At the r²SCAN+SOC level, La4PtS2Se in #10 shows a density of states within about 0.4 eV of the Fermi level of 0.638 states/eV per atom.
At the SCAN level, Ag substituting for Sn in L12 Ni3Sn in Pm-3m (1 in 8) shows a density of states within about 0.4 eV of the Fermi level of 0.985 states/eV per atom.
According to rev-vdW-DF2, the Ba(Sr) defect in O4SrY2 in #63 (1-in-4 replacement) (remark: doubtful: it includes the strain energy of another functional's geometry) has a substitution energy of 0.58 eV.
At the HSE06+D3(BJ) level, a neutral Hf vacancy in HfSnS4 in C2/m (36-atom cell) shows a calculated widest gap near the Fermi level of 1.127 eV and a calculated gap between filled and empty levels of 1.127 eV.
According to r²SCAN, the Ga(Mn) defect in MnTe2 in #164 (1-in-9 replacement) (remark: doubtful: it includes the strain energy of another functional's geometry) has a substitution energy of 1.10 eV.
According to mBEEF, Ta5Fe in P4/mmm has a density of states within about 0.2 eV of the Fermi level of 0.911 states/eV per atom, a spin polarisation near the Fermi level of 6.60 % and a largest spin moment on one atom of 1.621 μB.
According to PBEsol, the (100) face of CuGaPd in #107 (slab thickness = 4.6 Å) has a density of states within about 0.2 eV of the Fermi level of 0.437 states/eV per atom.
According to HSE06, Te substituting for S in HgZnC4N4S4 in P1 (1 in 8) has a calculated widest gap near the Fermi level of 3.221 eV and a calculated gap between filled and empty levels of 3.221 eV.
According to PBEsol, the (11-20) face of Al2In3N2P3 in #160 (slab thickness = 7.6 Å) has a surface energy of 0.79 J/m2.
At the r²SCAN+rVV10 level, the W(Sn) defect in gray tin (Sn) (1-in-32 replacement) (remark: doubtful: a missing or small moment may come from starting with too little spin, or none) shows a density of states within about 0.4 eV of the Fermi level of 0.232 states/eV per atom.
At the r²SCAN level, Hf3TiC4 in Pmmm shows a lattice constant a of 3.231 Å, a lattice constant b of 4.573 Å and a lattice constant c of 6.456 Å.
According to r²SCAN, Ge3Mn4Si in #146 has a net magnetic moment of 1.13 μB/atom.
At the MS-B86bl level, the neutral V(Al) defect in Al3O7P in #160 (33-atom host supercell) shows a net spin moment of the cell of 3 μB and a largest spin moment on one atom of 0.621 μB.
At the r²SCAN+rVV10 level, the Fe(Al) defect in monoclinic AlNbO4 (doped with 12.5% iron) shows a net spin moment of the cell of 5 μB and a largest spin moment on one atom of 3.989 μB.
According to LDA, the (11-20) face of AgBi2Ni in #164 (slab thickness = 12.9 Å) (remark: doubtful) has a density of states within about 0.2 eV of the Fermi level of 0.458 states/eV per atom.
At the r²SCAN level, the P(N) defect in Ca2N in #166 (1-in-16 replacement) shows a density of states within about 0.4 eV of the Fermi level of 0.281 states/eV per atom.
At the r²SCAN level, the (100) face of CoNiPd in #12 (slab thickness = 5.3 Å) shows a surface energy of 1.86 J/m2.
At the r²SCAN level, AlPt3Sc2 in #166 shows a lattice constant a of 5.404 Å and a lattice constant c of 12.03 Å.
At the HSE06 level, BrClO8Sb4Yb2 in #139 (remark: doubtful: it includes the strain energy of another functional's geometry) shows an energy of mixing from YbSb2O4Br and YbSb2O4Cl in the P4/mmm structure of -2.133 meV/atom.
According to vdW-DF2, the neutral V(I) defect (site 2 of 2) in a sheet of I2Zr (36-atom host supercell) has a calculated gap between filled and empty levels of 0.117 eV.
At the PBEsol level, the neutral V(Au) defect in AuK3Sn4 in #59 (32-site supercell, all Δμ = 0 relative to the elemental phases) shows a formation energy of 1.29 eV.
At the r²SCAN level, the neutral V(Ag) defect in Ag4PdSr in #216 (24-site supercell, all Δμ = 0 relative to the elemental phases) shows a formation energy of 0.65 eV.
According to vdW-DF3-opt2, CdFHO in #31 has a calculated band gap of 1.84 eV.
According to WC, a neutral Cd interstitial in MgCd2HgTe4 in I-42m (40-atom cell, from the pure elements) (remark: doubtful: it includes the strain energy of another functional's geometry) has a formation energy of 1.49 eV.
According to vdW-DF-cx, the neutral V(Ti) defect (next to 1 Ir, 4 Rh and 9 Ti) in IrRhTi4 in #123 (24-atom host supercell) has a density of states within about 0.4 eV of the Fermi level of 0.851 states/eV per atom.
At the HISS level, Cl substituting for Br in Fr2ScTlBr6 in Fm-3m (1 in 24) shows a calculated widest gap near the Fermi level of 5.009 eV and a calculated gap between filled and empty levels of 5.009 eV.
According to HSE06, Bi2O6ScY in #1 has a calculated band gap of 3.74 eV.
According to r²SCAN+SOC, La2SbSe in #166 (remark: doubtful: it includes the strain energy of another functional's geometry) has a formation energy of -1.91 eV/atom.
According to MVS, the As(Si) defect in Mg2O4Si in #36 (1-in-6 replacement) has a net spin moment of the cell of 1 μB and a largest spin moment on one atom of 0.310 μB.
At the HSE06 level, the Sn(Ga) defect (site 4 of 7) in As4Ga7P3 in #44 (1-in-14 replacement) shows a substitution energy of 2.02 eV.
According to r²SCAN, a (10-11) film of VSn (about 8 Å thick, with Ge for the outermost Sn) (remark: doubtful) has a net magnetic moment of 0.03 μB/atom.
At the BEEF-vdW level, the Hf(Ta) defect in BTa in #63 (1-in-14 replacement) (remark: doubtful: it includes the strain energy of another functional's geometry) shows a substitution energy of 0.02 eV.